Simulation summary

| compound | symmetry | theory | longest distance from Sm to its first shell of neighbours [Å] |
|---|---|---|---|
| SmLaRh₂Pt₂ | Imm2, no. 44 | DFT (PBEsol) | 3.322 |